First-principles data

beryllium and zirconium co-doped zinc blende GaN, 4.17 at.% Be and 4.17 at.% Zr on the cation sublattice, zero pressure, one Ga<sub>44</sub>Be<sub>2</sub>Zr<sub>2</sub>N<sub>48</sub> SQS
functional: r²SCAN
remark: not checked against measurements
lattice constant a: 4.501 Å

free monolayer of h-BN, recoil ejection of N from the surface, kick 25° from the outward normal at a random open azimuth to the N atom, which has 3 N-B bonds to the surface and is outermost, 4.06 nm² cell at 0 K
functional: PBEsol on r2SCAN geometries
remark: not checked against measurements
neutral N removal energy at frozen geometry: 13.56 eV

a-SiO<sub>2</sub> with OH coverage of 4.1 nm⁻², N atom (bonded to O and Si of the surface; accepting an H bond from O) of adsorbed atomic N, coverage = 0.69/nm2
functional: r2SCAN ΔSCF on r2SCAN+rVV10 geometries
remark: not checked against measurements; one small patch, and a learned potential made the glass; the surface is metastable, as it has a lower form; a bond of the surface opens; about the mean of a spin-split line
initial-state term of ΔE<sub>B</sub>(N 1s) relative to N attached to 3 H in NH<sub>3</sub> gas: 2.78 eV

oxidative attack of aqueous ClO⁻ on the Ge–Si bond of the GeH<sub>2</sub>(OH)–SiH<sub>3</sub> cluster model of SiGe, 3 additional explicit water molecules, 1 M etchant, stepwise oxidation
functional: DLPNO-CCSD(T)/CBS//B3LYP-D4 plus ωB97M-V/SMD solvation
remark: this method missed its lab check; no saddle was found, so a constrained structure stands in for it
G<sub>rel</sub> of the 1st TS (forming Ge–O bond, 25 °C, zero at separated reactants): 42.8 kJ/mol

Nb [Im-3m, #229], under (110)[1-10] shear, all other stress components relaxed
functional: r²SCAN
remark: past the first instability in r2SCAN
relative change in shear-plane spacing at 22.8% shear strain: 6.5 %
relative change in shear-plane spacing at 24.5% shear strain: 7.2 %

monoclinic ZrO<sub>2</sub> [P2<sub>1</sub>/c, #14], tantalum substituting for zirconium paired with yttrium substituting for zirconium, charge -1, spin 1/2, about C1 symmetry, nucleus: Y with 7 O at 2.18 to 2.37 Å, part of the defect, 3.34 Å from the atom with the most spin
functional: DD-PBE0 on HSE06 geometries
remark: hardly checked against measurements for such a metal; the isotropic part lacks core polarization
isotropic hyperfine constant a of yttrium-89: -1.10 MHz
anisotropic ⁸⁹Y hyperfine parameter b (A∥ = a + 2b): -0.16 MHz

ordered Hf<sub>0.5</sub>Zr<sub>0.5</sub>O<sub>2</sub> [Pc, #7], tungsten substituting for hafnium paired with the hydrogen interstitial, net spin moment: 1 μB for charge +2, 2 μB for charge +1, metastable defect configuration for charge +1
functional: HISS
remark: the pair isn't bound at some charges; such barriers missed their lab check, and real ones can be far lower
classical thermal barrier for electron capture from the 1D configuration-coordinate model, starting charge state +2: 0.77 eV
Marcus barrier for conduction-band electron capture by the +2 charge state: 0.74 eV

InF<sub>3</sub>(01-12), ligand transfer F* + TiCl4 → Cl* + TiFCl3, which hands Cl to a top In atom (originally bonded to 6 F; already with 1 Cl in place of as many F), in-plane supercell area: 1.17 nm2
functional: r2SCAN+rVV10
remark: not checked against measurements
adsorption energy before reaction (negative if bound): -1.83 eV
E<sub>rxn</sub>, isolated reactants to isolated products: -0.20 eV